Eu(CO₃)F (C2, No. 5) by DFT-r2SCAN => spontaneous magnetization 1.01 T
Eu₂SnBr₆ (R3̄m, No. 166) by r2SCAN+rVV10 => spontaneous magnetization 0.52 T, Fermi-level spin polarization 80 %
La₅Ni₂In₄ (Pbam, No. 55) by DFT-r2SCAN => spontaneous magnetization 0.014 T, Fermi-level spin polarization 7 %
Ba6AlSb2 (P-62m) by r2SCAN+rVV10 => spontaneous magnetization 0.025 T, Fermi-level spin polarization 73 %
CsRb₂PuF₆ (P2₁/c, No. 14) by r2SCAN+U => spontaneous magnetization 0.25 T
Cu₂MnS₃ (C2/m, No. 12) by DFT-r2SCAN => spontaneous magnetization 0.34 T, Fermi-level spin polarization 82 %
KEuHgSb (F4̄3m, No. 216) by r2SCAN+rVV10 => spontaneous magnetization 0.66 T
Ba₂Rh₄Sb₃As (P4̄m2, No. 115) by DFT-r2SCAN => spontaneous magnetization 0.037 T, Fermi-level spin polarization 6 %
CeCu₆O₈Cl (Fm3̄m, No. 225) by DFT-r2SCAN => spontaneous magnetization 0.059 T, Fermi-level spin polarization 97 %
NpPu₄O₁₀ (I4/m, No. 87) by DFT-r2SCAN => spontaneous magnetization 1.12 T
CrFe2PtN (P4/mmm) by DFT-r2SCAN => spontaneous magnetization 0.62 T, Fermi-level spin polarization -60 %
Ti₇Al₆ (R3̄m, No. 166) by DFT-r2SCAN => spontaneous magnetization 0.021 T, Fermi-level spin polarization -9 %
V₂Ir₃Pt₃ (P6̄m2, No. 187) by DFT-r2SCAN => spontaneous magnetization 0.072 T, Fermi-level spin polarization 13 %
Sc6Mg5Ga (Cmmm) by DFT-r2SCAN => spontaneous magnetization 0.043 T, Fermi-level spin polarization -3 %
MnAu₅Zn₄ (P4/mmm, No. 123) by DFT-r2SCAN => spontaneous magnetization 0.32 T, Fermi-level spin polarization -12 %
NpHTeI (R3m, No. 160) by r2SCAN+rVV10 => spontaneous magnetization 0.33 T, Fermi-level spin polarization 96 %
Cu₂VTe₃ (C2/m, No. 12) by DFT-r2SCAN => spontaneous magnetization 0.13 T, Fermi-level spin polarization -6 %
Sr₂MnNpO₆ (P2₁/c, No. 14) by r2SCAN+U => spontaneous magnetization 0.50 T
Rh₃Cu₅ (Cmmm, No. 65) by DFT-r2SCAN => spontaneous magnetization 0.26 T, Fermi-level spin polarization -45 %
TaFeRh₂ (P4/mmm, No. 123) by DFT-r2SCAN => spontaneous magnetization 0.56 T, Fermi-level spin polarization -68 %
Sc₅SnSi₂ (I4/mcm, No. 140) by DFT-r2SCAN => spontaneous magnetization 0.070 T, Fermi-level spin polarization 64 %
ZrMnFeSi₂ (I4̄m2, No. 119) by DFT-r2SCAN => spontaneous magnetization 0.78 T, Fermi-level spin polarization 29 %
NiPd₅Au₂ (Pbam, No. 55) by DFT-r2SCAN => spontaneous magnetization 0.19 T, Fermi-level spin polarization -14 %
C15 YbNi₂ by DFT-r2SCAN => spontaneous magnetization 0.17 T, Fermi-level spin polarization -70 %
RbAmSe₄ (P4/nbm, No. 125) by r2SCAN+rVV10 => spontaneous magnetization 0.41 T, Fermi-level spin polarization 82 %
Ni₂Fe₃Sn(PO₄)₆ (R3, No. 146) by r2SCAN+U => spontaneous magnetization 0.50 T, Fermi-level spin polarization 40 %
Fe₂Ni₅Ga (Fmmm, No. 69) by DFT-r2SCAN => spontaneous magnetization 1.09 T, Fermi-level spin polarization -46 %
V2Ni3Ge (P63/mmc) by DFT-r2SCAN => spontaneous magnetization 0.65 T, Fermi-level spin polarization 5 %
Li3Mn2Br8 (C2/m) by r2SCAN+U+rVV10 => spontaneous magnetization 0.31 T, Fermi-level spin polarization 100 %
Fr₂RbEuF₆ (Fm3̄m, No. 225) by DFT-r2SCAN => spontaneous magnetization 0.30 T
MgRh₃O₆ (P2/m, No. 10) by DFT-r2SCAN => spontaneous magnetization 0.041 T, Fermi-level spin polarization -79 %
Li₂CeCoH₈ (P3̄m1, No. 164) by DFT-r2SCAN => spontaneous magnetization 0.12 T